formula & space group & system & expt. & method & remark & E_vac − E_CBM [eV] \\
\hline
SrSnS2 & P21/m & (010) surface, 4.1 Å film & - & EV93 & - & 2.1 \\
(010) α-copper pyrovanadate surface & - & 15.2 Å slab & - & r²SCAN & not the ground state & 6.2 \\
(100) Ag2SnS2Se surface & Cmc21, orthorhombic & 12.2 Å slab & - & HSE06 & - & 4.1 \\
In3GaSe3S & Pmc21, orthorhombic & freestanding sheet, 2L & - & r2SCAN+D4 & doubtful & 4.4 \\
Li2AgAsS4 & I-42m & (100) surface, 5.5 Å film & - & r²SCAN & - & 3.8 \\
ZnTa2O6 & P42/mnm & (001) surface, 13.7 Å film & - & PBEsol & - & 4.8 \\
(110) BaAg2SiSe2Te2 surface & Fmm2, orthorhombic & 7.3 Å slab & - & PBEsol+SOC & - & 3.6 \\
AcFBrI & R3m, rhombohedral & freestanding sheet, 2L & - & HSE06+D3(BJ) & doubtful & 2.7 \\
silicon diselenide & P-4m2, tetragonal & freestanding sheet, layer count 1 & - & rVV10 & - & 3.8 \\
H2MnOCl2 & Pnma & (100) surface, 8.9 Å film & - & PBEsol & - & 3.7 \\
(100) zinc oxide surface & Pnma, orthorhombic & 19.8 Å slab & ZnO (P63mc): electron affinity 4.3 eV (quoted as conduction band energy) & r2SCAN+D3(BJ)-ATM & - & 4.7 \\
(100) TlIn4I5 surface & Immm, orthorhombic & 9.6 Å slab & - & HSE03 & - & 2.7 \\
(100) Tl2MnSiSe4 surface & I-42m, tetragonal & 11.9 Å slab & - & HSE06 & not the ground state & 4.9 \\
(11-20) CdHg3S2Te2 surface & R3m, rhombohedral & 10.9 Å slab & - & PBEsol & - & 4.7 \\
(001) titanium orthosilicate surface & P-421m, tetragonal & 11.4 Å slab & - & revTPSS & - & 3.3 \\
NaTaBr6 & C2/m & sheet, 1 layer & - & vdW-DF-cx & - & 4.9 \\
(001) silver antimony sulfide surface & P2/c, monoclinic & 10.8 Å slab & - & SCAN & - & 4.0 \\
CaTlBr3 & P21/m, monoclinic & freestanding sheet, 2L & - & HSE06 & - & 2.2 \\
Hf2ZrTiS8 & Pm & sheet, 1 layer & - & r2SCAN+D3(BJ) & - & 5.6 \\
germanium nitride & - & (0001)-cut slab, with a thickness of about 8 Å & - & HSEsol & - & 4.9 \\
LaFeF6 & Fm-3m & (001) surface, 12.8 Å film & - & r²SCAN & - & 5.6 \\
(001) Ba2PN3 surface & P-1, triclinic & 6.3 Å slab & - & r²SCAN & - & 0.6 \\
(11-20) Al2WO6 surface & P-31m, trigonal & 7.2 Å slab & - & LDA & doubtful: the cell's symmetry or starting geometry may have kept it from a lower structure & 5.5 \\
(100) SrGaAlS4 surface & P4/nbm, tetragonal & 11.0 Å slab & - & PBEsol+D3(BJ) & - & 3.6 \\
Pb3Sn2S3Se2 & I4mm & (100) surface, 8.4 Å film & - & HISS & - & 3.4 \\
(010) NaHgSe surface & C2/m, monoclinic & 13.4 Å slab & - & HSE06 & - & 2.8 \\
HfPt3Se8 & C2/m, monoclinic & freestanding sheet, 2L & - & HSE12s+SOC & doubtful: this k-mesh is coarse for a metal & 4.7 \\
Ca2Hf3O8 & C2/m & (100) surface, 10.5 Å film & - & OFR2 & - & 0.5 \\
In8TeS2Se5 & - & sheet & - & HISS & doubtful & 4.0 \\
SrCuO4 & P-1 & (001) surface, 6.1 Å film & - & HSE06 & - & 5.2 \\
In2SeS & P63mc, hexagonal & freestanding sheet, 2L & - & MS-B86bl & - & 4.2 \\
MgSc2SnO6 & - & (10-10) film, about 9 Å thick (on the ordered crystal's own axes), with In for the outermost Sc & - & LDA & - & 5.4 \\